Simulation summary

Task: estimate the RPBE on rescaled r2SCAN geometries result for F trapped at a vacancy of C in zirconium(IV) carbide (Fm-3m) (remark: not checked against measurements).
Answer: log10 of the vacancy concentration per host atom required to trap 50% of the F at 100 °C -50.4, log10 of the vacancy concentration per host atom required to trap 50% of the F at 400 °C -27.5 and log10 of the vacancy concentration per host atom required to trap 50% of the F at 800 °C -16.9